Compound; Symmetry; Functional; Enthalpy of formation [eV/atom]
BaFeP2Rh; I-4m2; MACE-MPA-0 (machine-learned potential); -0.86
AlGa3N2P2; Cmm2; LDA; -0.45